Computed values

With optB86b-vdW, we obtain for a parallel bilayer of GaSe-type InS on SnSe2 midway between AbC AbbA and AbC BccB stacking (sites lettered from the bottom, anions in capitals, strained to a common lattice) (remark: not checked against measurements) an out-of-plane potential difference (top minus bottom, in vacuum) of 10.3 mV.

Calculations on a bilayer of GaSe-type GaInSe2 (Se-Ga-In-Se from the bottom) on SnSe2 in AbC AbbA stacking (stacking written from the bottom layer up, anion sites capitalized, lattice mismatch fully accommodated by strain) with optB86b-vdW (remark: not checked against measurements) yield an out-of-plane potential difference (top minus bottom, in vacuum) of -124.3 mV, an interlayer shear phonon frequency with the layers treated as rigid of 16.3 cm^-1 and a layer-breathing phonon frequency with the layers treated as rigid of 24.9 cm^-1.

With optB86b-vdW, we obtain for a heterobilayer of ZrSSe over SnSe2, stacked AbC BaC, with atomic planes S, Zr, Se from the bottom up in the upper layer (stacking written from the bottom layer up, anion sites capitalized, lattice mismatch fully accommodated by strain) (remark: not checked against measurements) an out-of-plane potential difference (top minus bottom, in vacuum) of -101.0 mV, an interlayer shear phonon frequency with the layers treated as rigid of 15.6 cm^-1 and a layer-breathing phonon frequency with the layers treated as rigid of 31.5 cm^-1.

With rev-vdW-DF2, we obtain for a bilayer of SnSSe (Se-Sn-S from the bottom) on SnS2 midway between AbC AcB and AbC BaC stacking (sites lettered from the bottom, anions in capitals, strained to a common lattice) (remark: not checked against measurements) an out-of-plane potential difference (top minus bottom, in vacuum) of -250.2 mV.

Calculations on a stack of two identically oriented MoSi2N4 monolayers in the AbBcBbA BcCaCcB arrangement (strain: -4% biaxial, stacking order: bottom → top, anions: uppercase) with HSE06-D3(BJ) on r²SCAN+rVV10 geometries (remark: not checked against measurements) yield an out-of-plane potential difference (top minus bottom, in vacuum) of 78.5 mV.

Calculations on a bilayer of GaSe-type Ga2SeTe (Se-Ga-Ga-Te from the bottom) in AbbA CaaC stacking (sites lettered from the bottom, anions in capitals) with optB86b-vdW (remark: not checked against measurements) yield an out-of-plane potential difference (top minus bottom, in vacuum) of 685.0 mV, an interlayer shear phonon frequency with the layers treated as rigid of 12.2 cm^-1 and a layer-breathing phonon frequency with the layers treated as rigid of 23.1 cm^-1.

Calculations on an antiparallel MgBr2/HfSe2 heterobilayer with AbC BaC stacking (MgBr2 on top) (stacking written from the bottom layer up, anion sites capitalized, lattice mismatch fully accommodated by strain) with optB86b-vdW (remark: not checked against measurements) yield an out-of-plane potential difference (top minus bottom, in vacuum) of 81.7 mV, an interlayer shear phonon frequency with the layers treated as rigid of 12.0 cm^-1 and a layer-breathing phonon frequency with the layers treated as rigid of 29.2 cm^-1.

With HSE06-D3(BJ) on r²SCAN+rVV10 geometries, we obtain for parallel CdI2-type ZnBr2-on-ZrSe2 bilayer in AbC AbC registry (stacking written from the bottom layer up, anion sites capitalized, lattice mismatch fully accommodated by strain) (remark: not checked against measurements) an out-of-plane potential difference (top minus bottom, in vacuum) of 80.1 mV.

Calculations on a bilayer of GaSe-type Ga2SeTe (Te-Ga-Ga-Se from the bottom) on ZrSe2 in AbC CaaC stacking (stacking written from the bottom layer up, anion sites capitalized, lattice mismatch fully accommodated by strain) with rev-vdW-DF2 (remark: not checked against measurements; rough, as the gap is nearly or fully closed) yield an out-of-plane potential difference (top minus bottom, in vacuum) of 14.6 mV.

With rev-vdW-DF2, we obtain for a bilayer of PtSSe (S-Pt-Se from the bottom) on PtSe2 in AbC CaB stacking (sites lettered from the bottom, anions in capitals, strained to a common lattice) (remark: not checked against measurements) an out-of-plane potential difference (top minus bottom, in vacuum) of 566.7 mV.

With rev-vdW-DF2, we obtain for a bilayer of BiTeI (I-Bi-Te from the bottom) on BiTeI (Te-Bi-I from the bottom) in AbC AcB stacking (atomic planes listed from the bottom, A/B/C for anions and a/b/c for cations) (remark: not checked against measurements) an out-of-plane potential difference (top minus bottom, in vacuum) of 6.1 mV, an interlayer shear phonon frequency with the layers treated as rigid of 10.4 cm^-1, a layer-breathing phonon frequency with the layers treated as rigid of 20.9 cm^-1 and an average electrostatic potential at the top-layer atoms relative to the bottom-layer atoms of 6.0 mV.

With rev-vdW-DF2, we obtain for monolayer HfSSe on monolayer HfSe2, Se-Hf-S from the bottom, in the stacking halfway between AbC AcB and AbC BaC (stacking written from the bottom layer up, anion sites capitalized, lattice mismatch fully accommodated by strain) (remark: not checked against measurements) an out-of-plane potential difference (top minus bottom, in vacuum) of 37.0 mV.

With HSE06-D3(BJ) on r²SCAN+rVV10 geometries, we obtain for a bilayer of GaSe-type Ga2SSe (S-Ga-Ga-Se from the bottom) on H-MoTe2 in AbA CbbC stacking (stacking written from the bottom layer up, anion sites capitalized, lattice mismatch fully accommodated by strain) (remark: not checked against measurements) an out-of-plane potential difference (top minus bottom, in vacuum) of 254.8 mV.

Calculations on monolayer HfSSe on monolayer ZrS2, S-Hf-Se from the bottom, in the stacking halfway between AbC AcB and AbC BaC (stacking written from the bottom layer up, anion sites capitalized, lattice mismatch fully accommodated by strain) with HSE06-D3(BJ) on r²SCAN+rVV10 geometries (remark: not checked against measurements) yield an out-of-plane potential difference (top minus bottom, in vacuum) of -26.6 mV.

Calculations on a heterobilayer of SnSSe over ZrS2, stacked AbC AcB, with atomic planes S, Sn, Se from the bottom up in the upper layer (stacking written from the bottom layer up, anion sites capitalized, lattice mismatch fully accommodated by strain) with rev-vdW-DF2 (remark: not checked against measurements) yield an out-of-plane potential difference (top minus bottom, in vacuum) of 345.6 mV, an interlayer shear phonon frequency with the layers treated as rigid of 18.4 cm^-1 and a layer-breathing phonon frequency with the layers treated as rigid of 35.7 cm^-1.